DFT results

We ran HSE06 on r2SCAN geometries on an In atom (bonded to 4 O; to 5 O without the defect; 2.69 Å from the defect) at an O vacancy holding one H (charge +1; as H on metal; the missing O was bonded to 2 In, 1 Ga and 1 Zn; nearest metals Ga at 1.9 Å, In at 2.3 Å, Zn at 2.5 Å, In at 2.7 Å and In at 3.9 Å) in amorphous 4:1:1 indium-gallium-zinc oxide (remark: such values missed their lab check, which had only other elements; a learned potential made the glass) and found that its nuclear quadrupole interaction constant C_Q(¹¹⁵In) is 295 MHz. When Fe on Y's site in cubic Y2O3 in Ia-3 (charge -1, spin 2, on the Y site with 6 O at a mean 2.28 Å, about Ci symmetry, nucleus: O with 1 Fe at 2.23 Å and 3 Y at 2.24 to 2.30 Å, 2.23 Å from the atom with the most spin, mean of 2 alike) is calculated with PBEsol on HSE06 geometries, the a_iso(¹⁷O) is -7.33 MHz, the anisotropic ¹⁷O hyperfine coupling constant b (A∥ = a + 2b) is -1.46 MHz, the ¹⁷O nuclear quadrupole coupling e²Qq/h is -1.98 MHz and the atomic spin population (Voronoi partitioning) is 0.064 electrons. When Mn on Sr's site in cubic SrTiO3 in Pm-3m is calculated with DD-RSH-CAM (remark: less sure for a partly filled d or f shell; the carriers may be the host's own; a charge may not be stable; this method missed its lab check), the charge-state transition level (1+/3+) referenced to the VBM is 1.01 eV and the charge-state transition level (1+/3+) under the CBM is 3.26 eV. When P-for-Al substitution at the CSL interface of Al3Sc(111) and WC-type TaN(0001) (N-terminated) (site of lowest segregation energy, one solute atom per 0.87 nm², near-coincidence match of 1:4 surface cells, in-plane rotation 0°, misfit accommodated by straining TaN -1.6% and -1.6%) is calculated with DFT-r2SCAN (remark: an idealized interface, with no sites tried inside the TaN), the shortest P-Sc distance from the solute is 2.61 Å, the shortest P-Al distance from the solute is 2.84 Å, the Bader charge of the P solute is -1.79 e and the V_Voronoi of the P solute is 17.0 Å3. We ran HSE06 on r2SCAN geometries on an O atom (bonded to 1 In and 2 Ga; 3.26 Å from the defect) at interstitial H (charge -1; as a hydroxyl; nearest metals Ga at 2.5 Å, Ga at 2.6 Å, In at 2.9 Å, In at 3.1 Å and Ga at 3.3 Å) in amorphous In-Ga-O with In:Ga = 1:2 (remark: such values missed their lab check; a learned potential made the glass; it may ionize in a larger cell; metals trap two of the electrons, and in HSE06 such forms are almost never as stable as charge +1) and found that its electric quadrupole coupling constant C_Q of the O-17 nucleus is 4.41 MHz. When an In atom (neighbours O at 2.05, 2.18, 2.20 and 2.31 Å; nearest metal Zn at 3.04 Å; 1.93 Å from the defect) with the most spin in its sphere at an O vacancy with one H 2.4 Å away (charge 0; as H on metal; the missing O was bonded to 2 In and 1 Zn; the metals nearest to the vacant site are In at 1.9 Å, In at 2.3 Å, Zn at 2.4 Å, In at 3.2 Å and Zn at 3.3 Å) in InGaZnO4 (amorphous, low density, 5.53 g/cm³) is calculated with DFT-r2SCAN (remark: not checked against measurements; a learned potential made the glass; this method's Ga and In couplings were 30 to 70% too small in two measured radicals; the isotropic part lacks core polarization; this form is never the stable one in HSE06), the A_iso(¹¹⁵In) is 4706 MHz, the smallest-magnitude principal value of the ¹¹⁵In hyperfine tensor is 4603 MHz, the principal value of A(¹¹⁵In) with the second-largest magnitude is 4604 MHz and the largest-magnitude principal value of the ¹¹⁵In hyperfine tensor is 4911 MHz. When the TS of the gas-phase ligand exchange Nb(CH3O)5 + SiH3N(CH3)2 → Nb(N(CH3)2)(CH3O)4 + SiH3OCH3 (elementary reaction 2 of 2 in the spin-singlet route) is calculated with ωB97X-D3(BJ), the r(Nb–O) of the scissile bond is 3.20 Å, the MBO(Nb–O) for the bond broken during the reaction is 0.04, the r(Si–N) of the scissile bond is 2.96 Å, the MBO(Si–N) for the bond broken during the reaction is 0.07, the r_Nb–N (bond formed during the reaction) is 2.01 Å and the Nb–N Mayer BO (bond made in the reaction) is 0.81. We ran DFT-HSE06 on Ti on Al's site in wurtzite AlN in P63mc (net spin 0 μB at charge +1 and 1 μB at charge 0) (remark: such barriers missed their lab check, and real ones can be far lower) and found that its electron capture barrier from Marcus theory (initial charge state +1) is 0.40 eV, its classical activation energy for hole capture at charge 0, from the CC diagram is 2.37 eV and its Marcus hole-capture barrier, q = 0 is 2.09 eV. We ran r2SCAN+rVV10//rev-vdW-DF2 on SiI2N(C(CH3)(NCH(CH3)2))(CH(CH3)2) adsorbed on Ni/Si-terminated NiSi(010) (axes b < a < c) (remark: the same calculation in rev-vdW-DF2 missed its lab check; some starts fell apart, so it may be short-lived) and found that its formation energy referenced to gas-phase CH4, NH3, SiH4, HI and H2 is 2.96 eV. When the B(Si)-P(Si) complex in alpha-quartz SiO2 (M_tot = 1 μ_B at q = -1, M_tot = 0 μ_B at q = -2, metastable state at q = -1) is calculated with HISS (remark: one charge is never the lowest (negative U); the pair isn't bound at some charges; such values missed their lab check), the vertical photoionization energy for electron emission from charge state -2 is 5.52 eV and the vertical photoluminescence energy for hole capture at charge -2 is 3.45 eV. When an O atom (bonded to 1 In, 1 Ga and 1 Zn; to 2 In, 1 Ga and 1 Zn without the defect; 3.69 Å from the defect) at an O vacancy holding two H (charge 0; as two H on metals; the missing O was bonded to 2 In and 2 Zn; nearest metals Zn at 1.8 Å, In at 2.2 Å, In at 2.4 Å, Zn at 2.6 Å and Ga at 3.3 Å) in amorphous 1:1:2 indium-gallium-zinc oxide is calculated with DFT-r2SCAN (remark: not checked against measurements; a learned potential made the glass; with the core hole its sign may differ), the ΔE_B(O 1s, initial state) with respect to the pristine-film O average is 0.14 eV and the initial-state contribution to the O 1s binding energy shift, referenced to the same atom with no defect present is 0.02 eV. When vacancy-mediated migration of iridium in hexagonal MoC in P-6m2 (substituting for Mo, as a complex with a vacant Mo site) is calculated with DFT-r2SCAN, the iridium Bader net charge in the minimum-energy state is 0.36 e, the Ir magnetic moment in the lowest-energy configuration is 0 μ_B, the ΔV_rel (ground state) is -3.2 Å3 and the shortest Ir-C distance in the lowest-energy state is 2.18 Å. When Al(CH3)2Cl on Al/Sc-terminated Al3Sc(111) with preadsorbed acac (2.5 nm⁻²) (2.03 nm² cell, acac: acetylacetonate) is calculated with rev-vdW-DF2, the shortest Al-Al bond length at the adsorbate/surface interface is 2.69 Å, the shortest Al-Sc distance (adsorbate Al, surface Sc) is 3.37 Å, the shortest Cl-Sc distance (adsorbate Cl, surface Sc) is 2.67 Å, the intramolecular Al–C bond length of the adsorbed species is 1.98 Å and the intramolecular Al–Cl bond length of the adsorbed species is 2.32 Å. When the reaction Si-O + HBr → Si-Br + H-O of one molecule with one Si-O bond in amorphous La2Si2O7 (mean over 2 typical bonds) is calculated with rev-vdW-DF2 on r2SCAN+rVV10 geometries (remark: the same calculation in r2SCAN+rVV10 missed its lab check on reaction energies; a learned potential made the glass; the search is unsure in glasses with a metal; many such bonds gave no path), the overall reaction energy from the free gas molecule and guest-free glass to the product (negative if downhill) is 0.97 eV. When a Zn atom (bonded to 4 O; to 3 O without the defect; 3.47 Å from the defect) at an O vacancy holding one H (charge +1; as H on metal; the missing O was bonded to 2 Ga and 1 Zn; nearest metals Ga at 1.7 Å, Zn at 2.2 Å, Ga at 2.9 Å, Ga at 3.0 Å and Zn at 3.3 Å) in amorphous In-Ga-Zn oxide (In:Ga:Zn = 1:2:1) is calculated with DFT-r2SCAN (remark: such values missed their lab check; a learned potential made the glass; includes a lasting rearrangement of the glass), the C_Q (e²qQ/h) of ⁶⁷Zn is 35.5 MHz and the quadrupolar asymmetry is 0.60. We ran ωB97M-V/C-PCM//B3LYP-D4 on the aqueous cleavage of the Si-C bond of Si(OH)2F-CH3 (a cluster model of a low-k organosilicate) by NH2O⁻ (3 further explicit waters, etchant at 1 mol/L, associative path) (remark: this method missed its lab check) and found that its free energy of the pre-reaction complex with respect to the isolated reactants at 25 °C is -37.6 kJ/mol, its ΔG‡(TS1) vs. separated reactants (Si–O formation, 25 °C) is 8.5 kJ/mol, its ΔG(INT1, adduct) at 25 °C relative to separated reactants is -20.9 kJ/mol, its G(TS2) − G(separated reactants) for the Si–O bond-forming and H-transfer step at 25 °C is 68.6 kJ/mol, its relative free energy at 25 °C of the adduct formed as the second intermediate, with the sum of the isolated reactants set to zero is 51.4 kJ/mol and its G_rel(TS3) referenced to separated reactants, Si-C bond cleavage plus H transfer, 25 °C is 114.0 kJ/mol. We ran RPBE//rev-vdW-DF2 on SiHCl3 on Si-terminated MnP-type RhSi(011) (cell axes b < a < c) pre-covered with 20.2 Rh/nm² (periodic surface cell of 1.58 square nanometres) (remark: the same calculation in rev-vdW-DF2 missed its lab check on clean surfaces; an adsorbed state may be short-lived; it may split as it lands) and found that its adsorption energy (negative values indicate binding) is 0.25 eV and its adsorption energy relative to that on the clean surface (positive = destabilized) is 0.02 eV. We ran DFT-HSE06 on the As(N)-H(i) complex in GaN (charge 0, spin 1/2, about Cs symmetry, nucleus: N with 4 Ga at 1.93 to 1.97 Å, 1.97 Å from the atom with the most spin) (remark: this charge is never the stable one) and found that its ¹⁴N Fermi contact hyperfine constant is 32.0 MHz, its ¹⁴N anisotropic hyperfine constant b (A∥ = a + 2b) is 2.83 MHz, its ¹⁴N NQCC is 0.37 MHz, its η_EFG is 0.73, its atomic spin population (Voronoi partitioning) is 0.065 electrons and its local s-channel spin population (PAW-sphere projection) is 0.011 electrons. We ran rev-vdW-DF2 on the band of the Ru-O stretch of OH bonded to Hf and Ru (mixed with the bend of OH bonded to Hf and Ru; one mode per cell) at the reacting site after the step O-H* + Ru(EtCp)(dmpd) → O-Ru(EtCp)* + Hdmpd (dmpd = 2,4-dimethylpentadienyl) on hydroxyl-terminated monoclinic HfO2(-111) with 2.3 terminal and 2.3 bridged OH per nm² (slab model with a cell area of 1.3 nm²) (remark: the product may have lower forms) and found that its average bond length for the stretching mode is 2.095 Å. We ran RPBE on Mg substituted for Al at the (211) twin boundary of θ-phase CuAl2 (one impurity atom per 0.74 nm²) (remark: not checked against measurements) and found that its Rice-Wang embrittlement energy per solute atom, signed negative for embrittlers and positive for cohesion enhancers, solute at its lowest-energy site on either fracture surface is -0.07 eV. We ran DFT-PBEsol on Sn diffusion along the coincidence interface of Cu(111) with C-terminated 3C-SiC(-1-1-1) (surface cell ratio 13:9, misorientation 13.9°, ε1 = -1.4% and ε2 = -1.4% in SiC) (remark: the same calculation in r2SCAN missed its lab check; an idealized interface) and found that its segregation energy referenced to the solute's lowest-energy site in bulk Cu (negative values favor segregation) is -0.25 eV. We ran DFT-r2SCAN on a freestanding 0.47 nm thick membrane with (110) surface orientation, made of orthorhombic HfSi2 in Cmcm (8 atomic planes, both surfaces truncated at the Si plane 0.38 Å above the next Si plane, current in the [001] direction at 300 K, site-projected within atomic spheres) and found that its layer-resolved ballistic conductance fraction (layer 1 from the top, Si plane) is 8.2 %, its layer-resolved ballistic conductance fraction (layer 2 from the top, Si plane) is 7.7 %, its layer-resolved ballistic conductance fraction (layer 3 from the top, Si plane) is 9.5 % and its layer-resolved ballistic conductance fraction (layer 4 from the top, Hf plane) is 24.6 %. We ran rev-vdW-DF2 on a bilayer of α-In2Se3-type Ga2Te3 (fourfold side down) on α-In2Se3-type Ga2Te3 (fourfold side up) in AcBbA CbBaC stacking (stacking listed bottom to top, anions in uppercase) (remark: not checked against measurements; rough, as the gap is nearly or fully closed; a layer's own planes slip at some shifts, so it may keep its form only by symmetry) and found that its theoretical energy band gap is 0.05 eV. We ran optB88-vdW//rev-vdW-DF2 on the conversion of adsorbed Rh(acac)(CO)2 into Rh(CH3C(O)CHC(CH2)O)(CO)2* and H* on Rh(111) pre-covered with 15.9 Zn atoms nm⁻² (1.57 nm² cell, acac: acetylacetonate) (remark: the same calculation in rev-vdW-DF2 missed its lab check on clean surfaces' barriers) and found that its activation energy (E_a) relative to the adsorbed reactant state is 1.40 eV and its transition-state energy referenced to the vapor-phase reactant is 0.32 eV.